First-principles data

alpha-quartz GeO2 [P3121], B on Ge's site, charge +1, spin 1, about C1 symmetry, nucleus: Ge with 4 O at 1.72 to 1.83 Å, 4.13 Å from the atom with the most spin / DFT-HSE06 (remark: a lower, rearranged state exists; the isotropic part lacks core polarization) / ⁷³Ge isotropic HF parameter a 6.63 MHz / uniaxial part (A∥ − A$_{iso}$)/2 of the Ge-73 hyperfine tensor -0.08 MHz
a-SiO$_{2}$ with 4.1 Si-CH$_{3}$ groups/nm², etch step (*O)3Si(CH3) + HF(g) + HF(g) → (*O)2SiF(CH3) + *OH + HF(g) (HF breaking the Si-O back bond, with a second HF as the proton's relay), initial coordination shell of the reacting Si: 3 O at 1.62, 1.64 and 1.67 Å plus 1 C at 1.85 Å, scissile bond 1.62 Å, supercell area 1.45 nm² / HSE06-D3(BJ)//r2SCAN+rVV10 (remark: not checked against measurements; one patch of a glass that a learned potential made; one site of one small amorphous model) / ΔE$_{ads}$ of the co-adsorbed reactant pair (negative if favorable) -0.84 eV / reaction energy ΔE at the most favourable site found (isolated reactants to isolated products) -2.06 eV
β-Si3N4 [P63/m], Ge on Si's site next to a vacancy of N, on the N site with 3 Si neighbours at a mean 1.74 Å, net spin 1 μB at charge -2 and 0 μB at charge -3, in a metastable form at charge -2 / DFT-HSE06 (remark: it has rearranged away from the named sites; such values missed their lab check) / emission bandwidth at 0 K for hole capture by a center of charge -3 0.53 eV
5-layer stack of WSe2 in AbA CaC AcA BaB AbA stacking, sites labeled bottom to top, uppercase for anions and lowercase for cations / optB86b-vdW (remark: not checked against measurements) / a (constrained to the monolayer lattice constant a$_{ML}$) 3.297 Å / interlayer binding energy per interface 25.13 meV Å⁻² / Δφ (electrostatic potential in vacuum, above minus below) 101.5 mV / 2D electric polarization along the upward surface normal 0.899 pC/m
low-density amorphous InGaZnO$_{4}$ (5.24 g/cm³), Ga atom (bonded to 4 O; 2.87 Å from the defect) at interstitial H (charge -1; as a hydroxyl; nearest metals Ga at 2.5 Å, In at 2.6 Å, In at 2.9 Å, Ga at 2.9 Å and In at 3.0 Å) / HSE06 on r2SCAN geometries (remark: such values missed their lab check; a learned potential made the glass; metals trap two of the electrons, and in HSE06 such forms are almost never as stable as charge +1; includes a lasting rearrangement of the glass) / ⁷¹Ga quadrupole coupling C_Q (eQV_zz/h) 8.9 MHz
H interstitial in amorphous Ga-Zn-O (Ga:Zn = 1:2), Fermi energy at E$_{C}$, chemical potential set by ½H$_{2}$ / HSE06 (relaxed in HSE06) (remark: a learned potential made the glass; not checked against measurements; some of its traps are shallow in r2SCAN, and may ionise in a larger cell) / σ of the defect formation energy E^f over all sampled sites for q = -1 0.25 eV
stack of MoS2, MoS2 and WS2 (bottom to top) in AbA BcB CbC stacking, stacking notation starts at the bottom, capitals mark anions, common in-plane lattice imposed on the layers / r2SCAN+rVV10 (remark: not checked against measurements) / VB edge position at Γ relative to E$_{vac}$ on the upper side -5.532 eV / fraction of the VBM state localized on layer 1 from the bottom 13 % / fraction of the VBM state localized on layer 2 from the bottom 52 % / fraction of the VBM state localized on layer 3 from the bottom 34 % / K-point conduction-band minimum (CBM) measured from the upper-surface vacuum level -4.411 eV / projected weight of the lowest-energy conduction band state on layer 1 from the bottom 100 %
bare Co(0001) slab, surface Co atom (bonded to H and 9 Co, and to Si of the adsorbate; 0.1 Å above the adsorbate-free surface's top heavy atom) beside reacted SiH(NMe2)3 (split into C6H18N3Si (on Co) and H (on Co)), coverage = 1.19/nm2 / RPBE ΔSCF on r2SCAN+rVV10 geometries (remark: its lab check passed, but had no case like this; its calibration, in a metal, may not carry over; other products may be lower; about the mean of a spin-split line) / Co 2p3/2 BE (vs. E$_{F}$, one-point calibration to experiment) 778.27 eV